{"formula": "Pd3Au2AgSn6", "sg": "C2/m", "case": "(1 0 0)-oriented surface, 19.8 Å film", "xc": "r²SCAN", "E_surf [J/m^2]": 0.94}
{"formula": "Ti2NbRh3", "sg": "P4/mmm", "case": "(110) surface, 4.1 Å film", "xc": "rMS-RPBEl", "remark": "doubtful: it includes the strain energy of another functional's geometry", "E_surf [J/m^2]": 2.09}
{"formula": "GaO", "sg": "P4_12_12", "case": "(0 0 1)-oriented surface, 13.5 Å film", "xc": "GGA-PBEsol", "E_surf [J/m^2]": 1.61}
{"formula": "Ti5In2Sn", "sg": "I4/mmm", "case": "(1 0 0)-oriented surface, 6.2 Å film", "xc": "GGA-PBEsol", "E_surf [J/m^2]": 1.62}
{"formula": "PtAg2", "sg": "P2/m", "case": "(0 0 1)-oriented surface, 12.3 Å film", "xc": "MS-B86bl", "remark": "doubtful: it includes the strain energy of another functional's geometry", "E_surf [J/m^2]": 1.17}
{"formula": "Zr2PdAl", "sg": "P4/mmm", "case": "(1 1 0)-oriented surface, 8.5 Å film", "xc": "GGA-PBEsol", "E_surf [J/m^2]": 1.76}
{"formula": "Y2PdGe", "sg": "P2_1/m", "case": "(0 1 0)-oriented surface, 12.8 Å film", "xc": "HSEsol", "remark": "doubtful: it includes the strain energy of another functional's geometry", "E_surf [J/m^2]": 1.43}
{"formula": "tetragonal YOCl", "sg": "P4/nmm", "case": "(100) surface, 5.8 Å film", "xc": "DFT-LDA", "remark": "doubtful: it includes the strain energy of another functional's geometry", "E_surf [J/m^2]": 1.12}
{"formula": "TiV5W6", "sg": "Immm", "case": "(0 0 1)-oriented surface, 13.0 Å film", "xc": "r2SCAN+SOC", "remark": "doubtful: it includes the strain energy of another functional's geometry", "E_surf [J/m^2]": 3.12}
{"formula": "Ge2Bi2Se5", "sg": "Cm", "case": "(0 1 0)-oriented surface, 11.5 Å film", "xc": "r2SCAN+rVV10", "remark": "doubtful: it includes the strain energy of another functional's geometry", "E_surf [J/m^2]": 0.26}
{"formula": "MgPdF6", "sg": "R-3", "case": "(10-10)-oriented surface, 7.2 Å film", "xc": "r2SCAN+D3(BJ)-ATM", "E_surf [J/m^2]": 1.43}
{"formula": "Au3Sb2", "sg": "Ibam", "case": "(0 1 0)-oriented surface, 22.7 Å film", "xc": "r²SCAN", "E_surf [J/m^2]": 0.45}
{"formula": "Zr2TiAu", "sg": "P4/mmm", "case": "(110) surface, 4.4 Å film", "xc": "vdW-DF", "remark": "doubtful: it includes the strain energy of another functional's geometry", "E_surf [J/m^2]": 1.62}
{"formula": "Y2Pd2Ga", "sg": "P4/mbm", "case": "(1 0 0)-oriented surface, 11.2 Å film", "xc": "r2SCAN+D3(BJ)-ATM", "remark": "doubtful: it includes the strain energy of another functional's geometry", "E_surf [J/m^2]": 1.56}
{"formula": "YScPt", "sg": "P-62m", "case": "(10-10)-oriented surface, 18.3 Å film", "xc": "HSE", "remark": "doubtful: it includes the strain energy of another functional's geometry", "E_surf [J/m^2]": 1.29}
{"formula": "CoCu", "sg": "P4/nmm", "case": "(1 0 0)-oriented surface, 7.1 Å film", "xc": "MEAM (force field)", "E_surf [J/m^2]": 1.66}
{"formula": "Hf2PdNi3Al2", "sg": "P3m1", "case": "(11-20)-oriented surface, 4.1 Å film", "xc": "GGA-PBEsol", "E_surf [J/m^2]": 2.11}
{"formula": "Ti5Pt4Pd", "sg": "P4/mmm", "case": "(1 1 0)-oriented surface, 7.9 Å film", "xc": "EAM (force field)", "E_surf [J/m^2]": 1.70}
{"formula": "CoCu4", "sg": "R-3m", "case": "(10-11)-oriented surface, 8.6 Å film", "xc": "MEAM (force field)", "E_surf [J/m^2]": 1.52}
{"formula": "Au2AgIn", "sg": "I-4m2", "case": "(1 0 0)-oriented surface, 10.2 Å film", "xc": "r²SCAN", "E_surf [J/m^2]": 0.92}
{"formula": "Cs2CaCd2S4", "sg": "C2/m", "case": "(010) surface, 4.2 Å film", "xc": "HSE", "E_surf [J/m^2]": 0.43}
{"formula": "WCuAl", "sg": "P3_112", "case": "(11-20)-oriented surface, 8.8 Å film", "xc": "r²SCAN", "E_surf [J/m^2]": 2.14}
{"formula": "La2FeAlO6", "sg": "I4/m", "case": "(1 0 0)-oriented surface, 5.4 Å film", "xc": "HISS", "remark": "not the ground state; doubtful: it includes the strain energy of another functional's geometry", "E_surf [J/m^2]": 1.12}
{"formula": "Pd5Ag4Zn", "sg": "P4/mmm", "case": "(1 1 0)-oriented surface, 4.0 Å film", "xc": "HSE12", "remark": "doubtful: it includes the strain energy of another functional's geometry", "E_surf [J/m^2]": 1.14}